Simulation summary

Within r²SCAN, orthorhombic La3Ir3Ga8 (No. 71) is found to have a mean interband ε″ (800–2500 nm) of 29.
Within r²SCAN, tetragonal YAgAs2 (No. 139) is found to have a mean interband ε″ (800–2500 nm) of 11.
Within r²SCAN, tetragonal ZrRhAuZn (No. 119) is found to have a mean interband ε″ (800–2500 nm) of 34.
Within r2SCAN+rVV10, monoclinic Y6SnGe2Te3 (No. 12) is found to have a mean interband ε″ (800–2500 nm) of 12.
Within r²SCAN, Ag2RhGa (P4/mmm) is found to have a mean interband ε″ (800–2500 nm) of 33.
Within r²SCAN, tetragonal WPd9Zn2 (No. 123) is found to have a mean interband ε″ (800–2500 nm) of 50.
Within r²SCAN, orthorhombic LaRh3SiB (No. 63) is found to have a mean interband ε″ (800–2500 nm) of 24.
rhombohedral YZr3Rh4 (No. 166) was studied in r²SCAN, where its mean interband ε″ (800–2500 nm) equals 45.
Within r²SCAN, HoIrSi (Pnma) is found to have a mean interband ε″ (800–2500 nm) of 22.
tetragonal SrPtSn3 (No. 107) was studied in r²SCAN, where its mean interband ε″ (800–2500 nm) equals 32.
tetragonal Hf3Ru2Cu (No. 123) was studied in r²SCAN, where its mean interband ε″ (800–2500 nm) equals 26.
tetragonal Fe6RhIr (No. 123) was studied in r²SCAN, where its mean interband ε″ (800–2500 nm) equals 41.